At the LAK on r²SCAN geometries level, an O atom (bonded to 1 In and 2 Ga; 3.93 Å from the defect) at interstitial H (charge -1; as a hydroxyl; nearest metals Ga at 2.4 Å, Ga at 2.5 Å, In at 2.6 Å, Ga at 3.0 Å and Ga at 3.1 Å) in amorphous indium gallium oxide with an atomic In:Ga ratio of 1:5 (remark: such values missed their lab check; a learned potential made the glass; metals trap two of the electrons, and in HSE06 such forms are almost never as stable as charge +1) shows a ¹⁷O C_Q of 4.13 MHz.

At the DFT (r2SCAN) level, a Zn atom (bonded to 4 O; 3.11 Å from the defect) at interstitial H (charge +1; as a hydroxyl; nearest metals Zn at 2.3 Å, Ga at 2.4 Å, Zn at 2.5 Å, Ga at 2.6 Å and Zn at 3.1 Å) in amorphous In-Ga-Zn-O (In:Ga:Zn = 1:1:4) (remark: such values missed their lab check; a learned potential made the glass; includes a lasting rearrangement of the glass; the sign means little, as η is near 1) shows a ⁶⁷Zn NMR quadrupolar coupling parameter C_Q of 6.3 MHz and a quadrupolar asymmetry parameter η_Q of 0.94.

According to rev-vdW-DF2, cyclo[C(CH2CH3)(SiCl2)CHCHCHCH] adsorbed on Co/Si-terminated CoSi2(110) (remark: this method missed its lab check) has a formation energy ΔE_f with respect to gaseous CH4, SiH4, HCl and H2 of 3.57 eV.

At the DFT (r2SCAN) level, an extra Zn atom in amorphous SrTiO3 (charge 0, mean over cells' lowest sites) (remark: not checked against measurements; a learned potential made the glass) shows an incorporation energy with respect to bulk Zn of 1.64 eV and a solution energy (atomic Zn reference) of 0.17 eV.

At the PBEsol (partly with r²SCAN force constants) + T-matrix and Boltzmann transport level, interstitial Fe in α-Al2O3 (R-3c) (charge +3, 1 unpaired electron, no free-carrier scattering, averaged over directions) (remark: the same calculation in r2SCAN missed its lab check on dopants that give free carriers; the defect's scattering is probably a little low; leaves out scattering by the defect's spin or reorientation; sensitive to a small gap between the defect's levels) shows a critical defect density n_c for a 10% loss of lattice thermal conductivity (LTC) at 300 K of 2.4e+19 cm⁻³ and a critical defect density n_c for a 50% loss of lattice thermal conductivity (LTC) at 300 K of 3.6e+20 cm⁻³.

At the DFT (r2SCAN) level, the Mn_Co-O_i pair in cubic Co (No. 225) (108 sites, d = 3.98 Å, 1 shared host neighbour, O 6-fold coordinated by Co, parallel magnetic moments) shows a magnetic moment on the Mn atom of 3.42 μ_B and a magnetic moment on the O atom of 0.17 μ_B.

According to LC-ωPBE-D3(BJ)/SMD//B3LYP-D4, Si-H bond cleavage in SiH-H on the edge of a 10-atom silicon cage cluster, H-capped as on a (100) surface, by aqueous HF2⁻ (3 added explicit waters, c(etchant) = 1 mol/L, along the associative path) (remark: this method missed its lab check; the change with temperature is unreliable) has a log10 k (Eyring, per bond, k in s⁻¹, 80 °C, 1 M etchant) of -1.2.

According to LC-ωPBE-D3(BJ)/SMD//B3LYP-D4, the aqueous oxidation of the Ge-Si bond of Ge(OH)3-SiH3 (a cluster model of SiGe) by H2O2 with HCl (3 further explicit waters, etchant at 1 mol/L, its parts already together, multistep oxidation) (remark: this method missed its lab check) has a ΔG of the product complex vs. separated reactants (25 °C) of -436.3 kJ/mol.

At the r²SCAN+rVV10 level, one N2 molecule in amorphous GeO2 (at one cell's lowest site, centred 2.77 Å from the nearest atom of the undisturbed glass, closest contact N to O 2.85 Å, at rest) (remark: a learned potential made the glass) shows a highest harmonic normal-mode frequency of the gas species with the glass network fixed of 2500 cm⁻¹, a 2nd highest harmonic eigenfrequency of the guest with the glass immobilised of 140 cm⁻¹, a 3rd highest harmonic normal-mode frequency of the gas species with the glass network fixed of 130 cm⁻¹, a 4th highest harmonic vibrational wavenumber of the guest in the rigid glass of 120 cm⁻¹, a 5th highest harmonic vibrational wavenumber of the guest in the rigid glass of 90 cm⁻¹ and a 6th highest harmonic vibrational wavenumber of the guest in the rigid glass of 80 cm⁻¹.

At the LAK ΔSCF on r²SCAN geometries level, an O atom (neighbours Ga at 1.84 Å (which has 4 O), Zn at 1.94 Å (4 O), Zn at 2.20 Å (5 O), Zn at 2.40 Å (5 O); 3.26 Å from the defect) at an O vacancy (charge +2; the missing O was bonded to 2 In and 2 Zn; nearest metals Zn at 2.4 Å, In at 2.6 Å, Zn at 2.6 Å, In at 2.7 Å and In at 3.3 Å) in amorphous In-Ga-Zn-O (In:Ga:Zn = 5:1:3) (remark: not checked against measurements; a learned potential made the glass; includes a lasting rearrangement of the glass; without the cell's charged background, about 0.2 eV higher per unit of positive charge) shows an O 1s core-level binding energy shift relative to the O average in the defect-free film of -0.21 eV.

At the DFT-PBEsol level, the V_Ca-Ti_Ca complex in cubic CaF2 (No. 225) (in the lowest-energy configuration along its migration path) (remark: a rival form or path lies close; not checked against measurements) shows a relaxation volume ΔV_rel of the 0 charge state of 7.4 Å³.

At the ωB97M-V/C-PCM//B3LYP-D4 level, the Ti–O scission reaction between HCl and a water-solvated titanium silicate cluster (TiF3-OSi(OH)3) (route starting with metal binding of the new group, in 1 M pre-associated etchant with 3 extra explicit solvent waters) (remark: this method missed its lab check; includes the metal's uptake of water; the metal may hold too few waters; forms with a further bridge, which can be much lower, were left out) shows a ΔG_RC relative to isolated reactants (T = 25 °C) of -44.6 kJ/mol, a free energy of the Ti–Cl bond-forming transition state TS1 relative to the isolated reactants at 25 °C of -8.2 kJ/mol, a ΔG of the first intermediate (bond unbroken, new non-aqua ligand on the metal) vs. separated reactants at 25 °C of -37.7 kJ/mol, a G(TS2) − G(separated reactants) for H transfer at 25 °C of -29.1 kJ/mol, a free energy of intermediate 2, with the bond unbroken and a new non-aqua ligand on the metal centre, relative to the isolated reactants at 25 °C of -41.2 kJ/mol and a ΔG of the product complex vs. separated reactants (25 °C) of -43.2 kJ/mol.

According to DFT (r2SCAN), an In atom (bonded to 6 O at 2.10 to 2.33 Å) in amorphous indium zinc oxide with an atomic In:Zn ratio of 1:2 (defect-free quenched configuration #7) (remark: such values missed their lab check, which had only other elements; a learned potential made the glass) has a ¹¹⁵In quadrupole coupling C_Q (eQV_zz/h) of 237 MHz and a quadrupolar asymmetry parameter η_Q of 0.48.

According to r²SCAN with a full core hole, an O atom (of a hydroxyl; neighbours Ga at 1.89 Å (which has 4 O), Zn at 2.10 Å (5 O), Zn at 2.21 Å (4 O); H at 0.977 Å; 0.98 Å from the defect) at interstitial H (charge +1; as a hydroxyl; nearest metals Zn at 2.3 Å, Ga at 2.5 Å, Ga at 2.6 Å, Zn at 2.7 Å and Ga at 3.1 Å) in amorphous In-Ga-Zn oxide (In:Ga:Zn = 1:3:6) (remark: such values missed their lab check; a learned potential made the glass) has an E_onset(with defect) − E_onset(without defect) for the same atom's O K-edge absorption of 2.06 eV and a centre-of-gravity shift of the O K-edge absorption spectrum with respect to the same atom in the defect-free cell of 0.72 eV.

At the DD-PBE0 on HSE06 geometries level, N on O's site next to Zn on In's site in bixbyite In2O3 (Ia-3) (charge -1, spin 1/2, on the In site with 6 O at a mean 2.19 Å, about C1 symmetry, nucleus: Zn with 5 O at 2.01 to 2.22 Å, part of the defect, 2.63 Å from the atom with the most spin) (remark: the sign means little, as η is near 1) shows a C_Q(⁶⁷Zn) of 10.9 MHz.

According to harmonic transition-state theory on optB88-vdW//rev-vdW-DF2, the reaction Si2H6* → SiH3SiH2* + H* on Ni-terminated δ-Ni2Si(100) (axes b < a < c) precovered with 2.9 PF3 per nm² (1.05 nm² cell) (remark: the same calculation in rev-vdW-DF2 missed its lab check on clean surfaces' barriers; the layer rearranges into a higher form than its reference, and a lower one may exist; it may split as it lands) has a log10 k_fwd (s⁻¹) at 200 °C of 12.9, a log10 k_fwd (s⁻¹) at 300 °C of 12.9 and a log10 k_fwd (s⁻¹) at 400 °C of 13.0.

According to r²SCAN on HSE06 geometries, Se on N's site in β-Si3N4 (P63/m) (charge +2, spin 1/2, on the N site with 3 Si at a mean 1.73 Å, about C3h symmetry, nucleus: Si with 3 N at 1.68 to 1.69 Å and 1 Se at 2.25 Å, 2.25 Å from the atom with the most spin, mean of 3 alike) has an atomic spin population (Voronoi partitioning) of 0.000 electrons.

At the r²SCAN molecular dynamics level, the Hf recoil in HfO2 (P2₁/c baddeleyite, a < b < c, β = 99°, CN = 7 (O), 192-atom box at 0 K, primary knock-on aimed ~3° off [010], 38° from any bond direction, straight-line track 1.3 Å from the O atom lying 1.6 Å ahead) (remark: not checked against measurements) shows a stored defect energy after relaxation (42.8 eV PKA) of 12.84 eV.

At the DD-PBE0 on r²SCAN geometries level, interstitial Mg in amorphous CaMgSi2O6 (E_F = E_g/2 above the VBM) (remark: not checked against measurements; a learned potential made the glass) shows an equilibrium charge state of 2 e.

According to RPBE, a regular Hf-O bond near the interface of amorphous HfO2 on amorphous SiO2 (model 2) (0.9 Å into the amorphous HfO2 from interface 1, total charge 0, reaction: among the atoms of Hf-O + H2, a step that breaks Hf-O and H-H and forms Hf-O, Hf-H, Hf-O and O-H) (remark: one path at one site in one model; may include a change elsewhere in the stack; the end differs between HSE06 and r2SCAN; not checked against measurements) has a final-state energy on the reaction path, measured from the unreacted neutral site and isolated H2 of 2.25 eV.

At the DFT (r2SCAN) level, Be-Zr co-doped wurtzite GaN with 4.17% Be and 4.17% Zr on the cation sites (zero external stress, single Ga44Be2Zr2N48 SQS cell, concerted ferroelectric switching via layered hexagonal geometry) (remark: the same calculation in r2SCAN+rVV10 missed its lab check; real films switch at far lower fields) shows an intrinsic coercive field from the maximum slope of the switching path, forward of 33.3 MV/cm and an intrinsic E_c from the steepest slope of the path (backward) of 33.3 MV/cm.

At the DFT (r2SCAN) level, the point defect Co_i in zinc-blende BAs (in the lowest-energy configuration along its migration path) (remark: not checked against measurements) shows a relaxation volume ΔV_rel of the 0 charge state of 7.9 Å³.

According to DFT (r2SCAN), the V_Al-Si_Al complex in rhombohedral LaAlO3 (lowest-energy structure taken separately for each charge) (remark: rough, as the host's stress is far from linear; not checked against measurements) has an Ω_rel for q = -2 with E_F at the valence-band maximum of 3.6 Å³, a trace of the relaxation volume tensor for q = -2, E_F at the CBM of 5.4 Å³, a ∂E^f/∂ε_biax, (001) plane, tensile ε > 0, q = -2, E_F = VBM of -62 meV/%, a strain sensitivity of the defect formation energy under [100] uniaxial tensile stress, signed minimum over orientations (q = -2, Fermi level at VBM) of -22 meV/% and an upper limit over orientations of the formation energy vs. tensile strain slope, uniaxial stress along [100], charge -2, Fermi energy at the valence band edge of 1 meV/%.

According to HSE06-D3(BJ)//r²SCAN+rVV10 with a ωB97M-V cluster correction, the etch step (*Ge)2(*GeH)Ge(OH) + HBr(g) → (*Ge)2GeBr(OH) + *GeH2 (HBr breaking the Ge-Ge dimer bond) on slab of Ge(100)-(2×1) with one OH and one H bonded to every dimer, OH lining one side of the row and H the other (the Ge atom with initial neighbours O 1.80 Å, Ge 2.44 Å, Ge 2.45 Å, Ge 2.51 Å, cleaving its 2.51 Å bond, 1.28 nm² slab cell) (remark: r2SCAN+rVV10 missed its lab check on barriers; a higher saddle may lie on the way; a proton is already shared or passed in the adsorbed state) has an activation energy from the adsorbed state of 1.87 eV.